DFT-r2SCAN gives a (11-20)-oriented BiLaO3 surface in R3c a surface energy of 0.64 J/m².
DFT-r2SCAN predicts that the (10-10) surface of Y3Pd2 in R-3 has a surface energy of 1.08 J/m².
DFT-r2SCAN predicts that a (110)-oriented RuV2 surface in I4/mmm has a surface energy of 3.06 J/m².
r2SCAN+rVV10 gives the (121) surface of orthorhombic SrSnO3 in Pnma a surface energy of 1.61 J/m².
r2SCAN+rVV10 gives a (310)-oriented SnNa2Se3 surface in Cc a surface energy of 0.38 J/m².
DFT-r2SCAN predicts that the (001) surface of KBaVO4 in Pnma has a surface energy of 0.57 J/m².
r2SCAN+rVV10 gives the (100) surface of ReO2F3 in Cmce a surface energy of 0.14 J/m².
DFT-r2SCAN predicts that the (10-11) surface of Hf3IrCu2 in P-3m1 has a surface energy of 1.94 J/m².
RPBE gives a (101)-oriented monoclinic Ag2Te surface a surface energy of 0.09 J/m².
DFT-r2SCAN predicts that the (331) surface of LiIn in Fd-3m has a surface energy of 0.56 J/m².
r2SCAN+rVV10 predicts that a (105)-oriented AlHg2CuS4 surface in I-4 has a surface energy of 0.60 J/m².
DFT-r2SCAN gives the (01-18) surface of Fe3Co3Si2 in R3m a surface energy of 2.42 J/m².